DFT results

SnGe3 in P-3m1, -1.6% biaxial strain in the (0001) plane; RPBE; atomic volume 27 Å³/atom
hexagonal Al1 C4 Si1 W6 in P-6m2, uniaxial [1-100] strain of +2%; MACE-MPA-0 (machine-learned potential); atomic volume 12 Å³/atom